Simulation summary

Calculations on a surface Ru atom (bonded to H and 9 Ru; level with the adsorbate-free surface's top heavy atom) beside intact adsorbed Mo(NtBu)2(NMe2)2 on clean Ru(0001) (at a coverage of 0.63/nm²) with r2SCAN on r2SCAN+rVV10 geometries (remark: partly dissociated, with a bond stretched by over 18%) yield a ground-state Bader charge of Ru of -0.01 e and a final-state partial charge on Ru from Bader analysis, including the charge of the core hole of -0.29 e.
With r²SCAN, we obtain for interstitial Ru in amorphous AlN (charge state +1, averaged over cells) (remark: a learned potential made the glass) a Bader charge of ruthenium (Ru) at the beginning of the diffusion hop of -0.02 e and a strain energy of the amorphous host at the initial state of the hop of 2.06 eV.